Computed values

When TaNi2AlGe2 (I4mm) is calculated with DFT (PBEsol) (remark: doubtful: the cell and its end members may not have kept one structure), the TaNi2Al3–TaNi2Ge3 mixing energy (P4/mmm endmembers as reference) is -18.36 meV per atom.